Calculated properties

Formula & Symmetry & Method & Remark & Result \\
\hline
copper tantalum niobium sulfide (CuTaNbS$_4$) & No. 156 & r²SCAN+rVV10 & metallic, and in good metals electrons carry most of the heat & bulk-to-shear modulus ratio 2.06; longitudinal speed of sound 4.33 km s⁻¹; shear wave velocity 2.35 km s⁻¹; Debye sound velocity v$_D$ 2.63 km s⁻¹; Θ$_D$ 300 K; κ$_L$,min 0.74 W/(m·K) \\
magnesium rhodium germanide (Mg$_5$Rh$_6$Ge) & No. 71 & r²SCAN & - & nearest-neighbour Rh–Ge distance 2.56 angstrom; nearest-neighbour Mg–Rh distance 2.63 angstrom \\
Sc6SiTe5 & C2/m & r²SCAN & - & absolute value of the spin moment μ$_S$ at the Sc site (SOC included) 0.13 Bohr magnetons; net spin magnetic moment including spin–orbit interaction 1.39 μB per formula unit \\
BaC$_2$O$_4$ & No. 2 & r²SCAN shifted to the HSE06 gap & - & optical absorption edge at 1 μm⁻¹ (direct transitions only) 5.28 eV; calculated offset of the absorption onset above the band gap 0.40 eV; optical absorption edge at 10 μm⁻¹ (direct transitions only) 6.42 eV; direct absorption coefficient at 589 nm 0.00 per μm; limiting efficiency of a 0.5-micrometre-thick solar cell based on the direct absorption spectrum 0.0 % \\
lithium calcium actinium selenide (LiCa$_2$AcSe$_4$) & No. 10 & r²SCAN+rVV10 shifted to the HSE06 gap & - & refractive index at 589 nm in a direction 37° from the a axis 2.42; index of refraction along b at a wavelength of 589 nm 2.43; n at 589 nm along the indicatrix axis 19° from the crystallographic c axis 2.46 \\
MgAgAu$_4$Al$_2$ intermetallic & No. 166 & r²SCAN & - & unscreened Drude ħω_p 8.09 eV; smallest eigenvalue of the unscreened plasma frequency tensor 7.86 eV; lowest-energy plasmon 14.63 eV; negative of the ratio of the real to the imaginary part of the permittivity at 633 nm 0.65; solar-weighted absorptance of an optically thick sample 22 %; visible transmittance T$_{vis}$ at a film thickness of 10 nm 18 % \\
strontium cerium thorium phosphide (Sr$_4$CeTh$_3$P$_8$) & No. 166 & r²SCAN+rVV10 & - & electron mass m* in the basal (ab) plane 20 m₀; electron mass parallel to the c-axis 20 m₀ \\
SrPd$_2$Sn$_2$ intermetallic & No. 12 & r²SCAN & - & mean Sr Bader volume 20.1 Å3; mean Pd Bader volume 23.6 Å3; mean Sn Bader volume 26.1 Å3 \\